Simulation summary

PET-OMat-S (machine-learned potential) gives Fe₂Co₅Ni₅ in #12 (-1% biaxial strain in the (010) plane) a total energy per atom referenced to zero strain of 1.621 meV atom⁻¹ and a mean biaxial stress (tension positive) of -2.477 GPa.
PET-OMAD-S (machine-learned potential) gives Pb3SnMgTe5 in R3m (-3% uniaxial strain along [11-20]) a total energy per atom referenced to zero strain of 3.268 meV atom⁻¹ and a uniaxial stress (tension positive) of -1.098 GPa.
r2SCAN+D3(BJ) gives Sb₂SSeTe in #12 (-3% biaxial strain in the (100) plane) a total energy per atom referenced to zero strain of 16.08 meV atom⁻¹ and a mean biaxial stress (tension positive) of -3.139 GPa.
SevenNet-0 (machine-learned potential) gives Cd₅Zn₂Se₂Te₅ in #160 (+1.6% uniaxial strain along [0001]) a total energy per atom referenced to zero strain of 1.150 meV atom⁻¹ and a uniaxial stress (tension positive) of 0.717 GPa.
DFT-r2SCAN gives AgCuPS₄ in #82 (+0.75% biaxial strain in the (001) plane) a total energy per atom referenced to zero strain of 0.223 meV atom⁻¹ and a mean biaxial stress (tension positive) of 0.265 GPa.
DFT-PBEsol predicts that ordered Mg₀.₅Zn₀.₅O in #156 (-3% uniaxial strain along [11-20]) has a total energy per atom referenced to zero strain of 4.275 meV atom⁻¹ and a uniaxial stress (tension positive) of -3.798 GPa.
DFT-HSE06 gives Li9BiSb2 in Immm (+1.5% biaxial strain in the (001) plane) a total energy per atom referenced to zero strain of 2.174 meV atom⁻¹ and a mean biaxial stress (tension positive) of 1.268 GPa.
PET-MAD-S 1.6 (machine-learned potential) predicts that InGa3Al4N8 in P3m1 (+2.25% uniaxial strain along [0001], other dimensions held) has a total energy per atom referenced to zero strain of 6.705 meV atom⁻¹ and a uniaxial stress (tension positive) of 8.281 GPa.
DFT-PBEsol predicts that AgCuIn2S4 in I-42m (+1.12% shear strain between [001] and [110]) has a total energy per atom referenced to zero strain of 0.253 meV atom⁻¹ and a shear stress of 0.326 GPa.
PET-OMat-S (machine-learned potential) gives TiIr2Ga in I4/mmm (-3% uniaxial strain along [001]) a total energy per atom referenced to zero strain of 6.551 meV atom⁻¹ and a uniaxial stress (tension positive) of -4.882 GPa.
DFT-r2SCAN gives PdCoNiAuIn₆ in #6 (+3% biaxial strain in the (001) plane) (remark: doubtful) a total energy per atom referenced to zero strain of 17.71 meV atom⁻¹.
GFN1-xTB (tight binding) gives Ga3Al2As5 in I-4m2 (-1% biaxial strain in the (001) plane) a total energy per atom referenced to zero strain of 1.168 meV atom⁻¹ and a mean biaxial stress (tension positive) of -0.834 GPa.
SevenNet-l3i5 (machine-learned potential) gives Ag₂SiO₃ in #19 (-0.75% biaxial strain in the (001) plane) a total energy per atom referenced to zero strain of 0.331 meV atom⁻¹ and a mean biaxial stress (tension positive) of -0.502 GPa.
MACE-MPA-0 (machine-learned potential) gives LuZnPO in R-3m (+2.4% uniaxial strain along [0001], other dimensions held) a total energy per atom referenced to zero strain of 5.279 meV atom⁻¹ and a uniaxial stress (tension positive) of 4.230 GPa.
PET-MAD-S 1.6 (machine-learned potential) gives HfV₃O₆ in #148 (-0.8% biaxial strain in the (0001) plane) a total energy per atom referenced to zero strain of 1.334 meV atom⁻¹ and a mean biaxial stress (tension positive) of -2.202 GPa.
PET-MAD-S 1.6 (machine-learned potential) predicts that Sc₂InS in #166 (-1.5% uniaxial strain along [1-100]) has a total energy per atom referenced to zero strain of 1.487 meV atom⁻¹ and a uniaxial stress (tension positive) of -1.546 GPa.
PET-MAD-S 1.6 (machine-learned potential) predicts that In₂Ga₃AlAs₆ in #21 (+3% biaxial strain in the (001) plane, other dimensions held) has a total energy per atom referenced to zero strain of 17.58 meV atom⁻¹ and a mean biaxial stress (tension positive) of 3.600 GPa.
DFT-PBEsol gives Pb₂SnTiO₆ in #225 (+2.25% biaxial strain in the (001) plane, other dimensions held) a total energy per atom referenced to zero strain of 14.54 meV atom⁻¹ and a mean biaxial stress (tension positive) of 8.062 GPa.
MEAM (force field) gives Mn₂Fe₉Co in #187 (-4.5% uniaxial strain along [0001], other dimensions held) a total energy per atom referenced to zero strain of 23.18 meV atom⁻¹ and a uniaxial stress (tension positive) of -14.81 GPa.
DFT-PBEsol gives In₃Ga₄Sb₄As₃ in #160 (+1.2% biaxial strain in the (0001) plane) a total energy per atom referenced to zero strain of 2.530 meV atom⁻¹ and a mean biaxial stress (tension positive) of 1.222 GPa.
MACE-MPA-0+D3(BJ) (machine-learned potential) predicts that CuAg₃Zn₂Si₂S₈ in #1 (+1% uniaxial strain along [010]) has a total energy per atom referenced to zero strain of 0.323 meV atom⁻¹ and a uniaxial stress (tension positive) of 0.524 GPa.
BLYP predicts that CaRhO₆Br in #149 (+2.4% biaxial strain in the (0001) plane, other dimensions held) has a total energy per atom referenced to zero strain of 11.39 meV atom⁻¹ and a mean biaxial stress (tension positive) of 5.762 GPa.
PET-MAD-S 1.6 (machine-learned potential) predicts that Mo₄Ru₅Al in #123 (+0.75% shear strain between [100] and [001]) has a total energy per atom referenced to zero strain of 0.266 meV atom⁻¹ and a shear stress of 0.719 GPa.
MACE-MPA-0 (machine-learned potential) gives Zr₂MnIr₂CuAl₂ in #42 (+0.75% biaxial strain in the (100) plane) a total energy per atom referenced to zero strain of 1.310 meV atom⁻¹ and a mean biaxial stress (tension positive) of 1.760 GPa.